Simulation summary

- ZrCd6O8 [Fm-3m], at 2 GPa: LDA (remark: doubtful: the gap is so narrow that the bands may be crossed or inverted) calculated minimum direct band gap 0.140 eV
- PbGe7SeTe7 [Cm], -3% uniaxial strain along [100]: HSE (remark: doubtful: the cell's symmetry or starting geometry may have kept it from a lower structure) calculated minimum direct band gap 1.031 eV
- CuKPb2S2F2 [P-4m2]: HSE12 calculated minimum direct band gap 2.845 eV
- ordered LaYO2I1.5Br0.5 [I4mm], on the lattice of La2Bi2O4I3Br: GW (G0W0@HSE06) calculated minimum direct band gap 5.643 eV
- Cs6OTe2 [P-3m1], at 0.5 GPa: rSCAN calculated minimum direct band gap 2.228 eV
- rock-salt CdS, +1.2% biaxial strain in the (111) plane: TPSS calculated minimum direct band gap 1.632 eV [measured: unstrained CdS (P63mc): band gap = 2.4 eV (bulk)]
- BaCs2Ge2Te4 [C2/m]: GGA-PBEsol calculated minimum direct band gap 0.578 eV
- HfSTe [F-43m]: HSE calculated minimum direct band gap 0.341 eV, isotropic shear modulus μ (Hill approximation) 23.18 GPa, polycrystalline Young's modulus (Hill) 58.02 GPa, c11 63.61 GPa, c12 26.61 GPa, c44 26.95 GPa
- LaInHgS3 [Cmcm], +1% uniaxial strain along [100], other dimensions held: HSE calculated minimum direct band gap 1.571 eV
- ordered Hf0.5Ti0.5O2 [Pm], on the lattice of HfZrO4: TASK calculated minimum direct band gap 3.083 eV
- LiYBr4 [P2/m], -1% uniaxial strain along [010]: HSE06+D3 calculated minimum direct band gap 4.292 eV, strain energy per atom -0.069 meV atom⁻¹, uniaxial tensile stress (negative in compression) -0.433 GPa
- Ga4CaO7 [C2/c], +0.8% uniaxial strain along [100]: HSE calculated minimum direct band gap 4.443 eV